First-principles data

Task: estimate the r2SCAN result for BaSr2CaIn4 (R-3m).
Answer: reflectance (450 nm) 61 %, reflectance (550 nm) 61 %, reflectance (633 nm) 65 % and reflectance (650 nm) 66 %

Task: estimate the r2SCAN result for MoPtSi (Pnma).
Answer: reflectance (450 nm) 49 %, reflectance (550 nm) 55 %, reflectance (633 nm) 55 % and reflectance (650 nm) 55 %

Q: What does r2SCAN give for BaMg₂PtAg (I4mm, no. 107)?
A: The reflectance (450 nm) is 53 %, the reflectance (550 nm) is 65 %, the reflectance (633 nm) is 70 % and the reflectance (650 nm) is 71 %.

Q: What does r2SCAN give for BaCu12Si6 (R-3m)?
A: The reflectance (450 nm) is 49 %, the reflectance (550 nm) is 54 %, the reflectance (633 nm) is 53 % and the reflectance (650 nm) is 53 %.